amorphous 68.4HfO₂-31.6Lu₂O₃ (mol%) / DFT (r2SCAN) (remark: a learned potential made the glass) / static relative permittivity 16.603
amorphous Hf56Sc44 oxynitride with 6% N / DFT (r2SCAN) (remark: a learned potential made the glass) / static relative permittivity 20.081
amorphous Al95Sr5 oxide / DFT (r2SCAN) (remark: a learned potential made the glass) / static relative permittivity 9.309
amorphous Si₀.₅₉Al₀.₂₂B₀.₁₉O₀.₇₃₅N₀.₇₀₆ / DFT (r2SCAN) (remark: a learned potential made the glass) / static relative permittivity 6.409
amorphous B45Si32Zr23 oxynitride with 20% N / DFT (r2SCAN) (remark: a learned potential made the glass) / static relative permittivity 8.066
amorphous Si₀.₆₉La₀.₃₁O₁.₂₃N₀.₄₁ / DFT (r2SCAN) (remark: a learned potential made the glass) / static relative permittivity 11.389
amorphous Ge₂₇Ga₁₄Si₁₃Te₄₆ / DFT (r2SCAN) (remark: a learned potential made the glass) / static relative permittivity 17.302
amorphous Ge₂₁S₄₄Te₃₅ / r2SCAN+rVV10 (remark: a learned potential made the glass; the alloy has partly unmixed) / static relative permittivity 11.5
amorphous 71.9ZnO-12.4In₂O₃-15.7ZrO₂ (mol%) / DFT (r2SCAN) (remark: a learned potential made the glass) / static relative permittivity 16.072
amorphous As₂₉Ge₁₈Se₃₅S₁₈ / DFT (r2SCAN) (remark: a learned potential made the glass) / static relative permittivity 10.081
amorphous Ga₂₆Sb₂₀Te₅₄ / DFT (r2SCAN) (remark: a learned potential made the glass) / static relative permittivity 24.464
amorphous Zr₀.₅₄Y₀.₄₆O₁.₆₄N₀.₀₈₆ / DFT (r2SCAN) (remark: a learned potential made the glass) / static relative permittivity 20.643
amorphous La50Te50 oxide / DFT (r2SCAN) (remark: a learned potential made the glass) / static relative permittivity 17.558
amorphous Sn41In33Al26 oxide / DFT (r2SCAN) (remark: a learned potential made the glass) / static relative permittivity 14.011
amorphous 74.9HfO₂-22.6ZrO₂-2.6Ta₂O₅ (mol%) / DFT (r2SCAN) (remark: a learned potential made the glass) / static relative permittivity 20.476
amorphous 68.2HfO₂-17.6Al₂O₃-14.1ZrO₂ (mol%) / DFT (r2SCAN) (remark: a learned potential made the glass) / static relative permittivity 16.431
amorphous Al52Hf48 oxynitride with 44% N / DFT (r2SCAN) (remark: a learned potential made the glass) / static relative permittivity 16.425
amorphous 69SiO₂-31GeO₂ (mol%) / DFT (r2SCAN) (remark: a learned potential made the glass) / static relative permittivity 4.172
amorphous Si₀.₇₉B₀.₂₁O₀.₇₄N₀.₇₇ / DFT (r2SCAN) (remark: a learned potential made the glass) / static relative permittivity 5.968
amorphous Si₀.₈₅B₀.₀₈Zr₀.₀₇O₁.₀₄₂N₀.₆₁₂ / DFT (r2SCAN) (remark: a learned potential made the glass) / static relative permittivity 5.998
amorphous 80SiO₂-20TiO₂ (mol%) / DFT (r2SCAN) (remark: a learned potential made the glass) / static relative permittivity 5.179
amorphous 64.9ZrO₂-21.3TiO₂-6.4La₂O₃-7.4HfO₂ (mol%) / DFT (r2SCAN) (remark: a learned potential made the glass) / static relative permittivity 24.999
amorphous 43.9SiO₂-15.6Al₂O₃-28.9MgO-11.6ZrO₂ (mol%) / DFT (r2SCAN) (remark: a learned potential made the glass) / static relative permittivity 7.838
amorphous Al64Zr30Hf6 oxide / DFT (r2SCAN) (remark: a learned potential made the glass) / static relative permittivity 13.982
amorphous 53.8SiO₂-17Al₂O₃-29.2ZrO₂ (mol%) / DFT (r2SCAN) (remark: a learned potential made the glass) / static relative permittivity 8.753
amorphous 45.5Al₂O₃-50.7GeO₂-3.7B₂O₃ (mol%) / DFT (r2SCAN) (remark: a learned potential made the glass) / static relative permittivity 9.126
amorphous 80.2SiO₂-15.6Al₂O₃-4.2P₂O₅ (mol%) / DFT (r2SCAN) (remark: a learned potential made the glass) / static relative permittivity 4.176
amorphous Ta86Hf14 oxide / DFT (r2SCAN) (remark: a learned potential made the glass) / static relative permittivity 18.103
amorphous 81HfO₂-12.5Nb₂O₅-6.5Bi₂O₃ (mol%) / DFT (r2SCAN) (remark: a learned potential made the glass) / static relative permittivity 19.533
amorphous 29Nb₂O₅-71TeO₂ (mol%) / DFT (r2SCAN) (remark: a learned potential made the glass) / static relative permittivity 28.092
amorphous 36.1Al₂O₃-63.9SiO₂ (mol%) / DFT (r2SCAN) (remark: a learned potential made the glass) / static relative permittivity 6.163
amorphous Hf₀.₅₆La₀.₄₄O₁.₂₀₈N₀.₃₈₁ / DFT (r2SCAN) (remark: a learned potential made the glass) / static relative permittivity 23.316